Crystal, Symmetry, Functional, Remark, Result, expt.
SnIr2O6, Pnnm, r2SCAN+rVV10, -, largest atomic moment 0.29 μB; magnetisation 0.00 T; size of the spin polarisation at Fermi level 0.00 %; lead of parallel spins over the best other order -5 meV per magnetic atom, -
FeIn2Se3S, "P2_1/m, no. 11", r2SCAN+rVV10, -, largest atomic moment 3.23 μB; magnetisation 0.00 T; lead of parallel spins over the best other order -81.6 meV per magnetic atom, -
Sc3NbFe6Al2, "P3m1, no. 156", r2SCAN, -, largest atomic moment 2.40 μB; magnetisation 0.01 T; size of the spin polarisation at Fermi level 12 %, -
AuInGa2O6, "Cm, no. 8", r2SCAN, -, largest atomic moment 0.83 μB; magnetisation 0.00 T; lead of parallel spins over the best other order -25 meV per magnetic atom, -
GdFe3Si2, "P6_3/mmc, no. 194", r2SCAN, -, largest atomic moment 7.16 μB; magnetisation 0.16 T; size of the spin polarisation at Fermi level 8 %; lead of parallel spins over the best other order -39.2 meV per magnetic atom, -
LiMg6CrV6O14, "R-3, no. 148", r2SCAN+U, -, largest atomic moment 2.42 μB; magnetisation 0.00 T; lead of parallel spins over the best other order -220 meV per magnetic atom, -
CaCuO2, "C2/m, no. 12", r2SCAN+U, -, largest atomic moment 0.66 μB; magnetisation 0.00 T; lead of parallel spins over the best other order -3 meV per magnetic atom, CaCuO2 (P4/mmm): ordered moment 0.51 μB (for Cu)
Er4Mn3Ni13B4, "Amm2, no. 38", r2SCAN, 4f moments left out, largest atomic moment 3.36 μB; magnetisation 0.00 T; size of the spin polarisation at Fermi level 0.00 %; lead of parallel spins over the best other order -77 meV per magnetic atom, -
NiTcO3, "R3c, no. 161", r2SCAN+U, -, largest atomic moment 1.65 μB; magnetisation 0.00 T; lead of parallel spins over the best other order -116 meV per magnetic atom, -
LaBiRuO5, "P2_1/c, no. 14", r2SCAN+rVV10, the magnetic order is undecided, largest atomic moment 1.04 μB; magnetisation 0.23 T; size of the spin polarisation at Fermi level 100 %; lead of parallel spins over the best other order 3 meV per magnetic atom, -
PdC, "P1, no. 1", r2SCAN+rVV10, the magnetic order is undecided, largest atomic moment 0.48 μB; magnetisation 0.21 T; size of the spin polarisation at Fermi level 75 %; lead of parallel spins over the best other order 0.0 meV per magnetic atom, -
CrSi3, "C2/m, no. 12", r2SCAN, the magnetic order is undecided, largest atomic moment 1.30 μB; magnetisation 0.06 T; size of the spin polarisation at Fermi level 11 %; lead of parallel spins over the best other order 0.0 meV per magnetic atom, -
C14H8N2Se, "P2_1, no. 4", r2SCAN+D4, -, largest atomic moment 0.07 μB; magnetisation 0.00 T; lead of parallel spins over the best other order 2 meV per magnetic atom, -
NaMg5Ni2O8, "R-3m, no. 166", r2SCAN+U, the magnetic order is undecided, largest atomic moment 1.48 μB; magnetisation 0.00 T; size of the spin polarisation at Fermi level 0.00 %; lead of parallel spins over the best other order 0.0 meV per magnetic atom, -
BaLaMnF7, "P2_1, no. 4", r2SCAN+U, -, largest atomic moment 4.19 μB; magnetisation 0.00 T; lead of parallel spins over the best other order -14 meV per magnetic atom, -
Y2CoVN4, "C2/m, no. 12", r2SCAN, -, largest atomic moment 1.67 μB; magnetisation 0.12 T; size of the spin polarisation at Fermi level 90 %; lead of parallel spins over the best other order 6 meV per magnetic atom, -
SrScO2, "C2/c, no. 15", r2SCAN, the magnetic order is undecided, largest atomic moment 0.10 μB; magnetisation 0.00 T; size of the spin polarisation at Fermi level 16 %, -
TiTaCr, C2/c, r2SCAN, -, largest atomic moment 2.63 μB; magnetisation 0.00 T; size of the spin polarisation at Fermi level 0.00 %, -
Y2Mn2O5, C2/m, r2SCAN+U, -, largest atomic moment 4.05 μB; magnetisation 0.00 T; lead of parallel spins over the best other order -37 meV per magnetic atom, -
Ru2O5, "Pnma, no. 62", r2SCAN, -, largest atomic moment 1.00 μB; magnetisation 0.00 T; size of the spin polarisation at Fermi level 0.00 %; lead of parallel spins over the best other order -110 meV per magnetic atom, -
NiCoIr2O6, "P2/m, no. 10", r2SCAN+U, -, largest atomic moment 2.52 μB; magnetisation 0.00 T; size of the spin polarisation at Fermi level 14 %; lead of parallel spins over the best other order -39.7 meV per magnetic atom, -
Ac2FeAlO6, R32, r2SCAN+U, -, largest atomic moment 3.93 μB; magnetisation 0.00 T; lead of parallel spins over the best other order -162 meV per magnetic atom, -
Ba3Ir5O15, "P4/mbm, no. 127", r2SCAN, -, largest atomic moment 0.44 μB; magnetisation 0.00 T; size of the spin polarisation at Fermi level 0.00 %; lead of parallel spins over the best other order -16 meV per magnetic atom, -
Bi2FeTe5, "C2/m, no. 12", r2SCAN+rVV10, -, largest atomic moment 3.26 μB; magnetisation 0.00 T; lead of parallel spins over the best other order -148 meV per magnetic atom, -
ZnMn2SiS5, "P2_1/c, no. 14", r2SCAN+rVV10, -, largest atomic moment 4.21 μB; magnetisation 0.00 T; lead of parallel spins over the best other order -74 meV per magnetic atom, -
NbMoMn3P5, "Pmma, no. 51", r2SCAN+rVV10, -, largest atomic moment 2.31 μB; magnetisation 0.00 T; size of the spin polarisation at Fermi level 0.00 %; lead of parallel spins over the best other order -100 meV per magnetic atom, -
VPt2Sb3, "R-3c, no. 167", r2SCAN+rVV10, -, largest atomic moment 2.03 μB; magnetisation 0.00 T; size of the spin polarisation at Fermi level 0.00 %; lead of parallel spins over the best other order -21 meV per magnetic atom, -
Mg2CrAu, "Fm-3m, no. 225", r2SCAN, -, largest atomic moment 3.98 μB; magnetisation 0.00 T; size of the spin polarisation at Fermi level 0.00 %; lead of parallel spins over the best other order -53 meV per magnetic atom, -
AgNiFeTiO5, "Pmn2_1, no. 31", r2SCAN+U, -, largest atomic moment 3.69 μB; magnetisation 0.00 T; lead of parallel spins over the best other order -159.6 meV per magnetic atom, -
Na9Tl3NiCo7W6O32, "Cm, no. 8", r2SCAN+U, -, largest atomic moment 2.44 μB; magnetisation 0.00 T; lead of parallel spins over the best other order -69 meV per magnetic atom, -
Mn2VS3, "Pbcm, no. 57", r2SCAN+rVV10, -, largest atomic moment 4.20 μB; magnetisation 0.00 T; lead of parallel spins over the best other order -267 meV per magnetic atom, -
CoRhPt, "I4mm, no. 107", r2SCAN, -, largest atomic moment 2.29 μB; magnetisation 1.00 T; size of the spin polarisation at Fermi level 39 %; lead of parallel spins over the best other order 47.7 meV per magnetic atom, -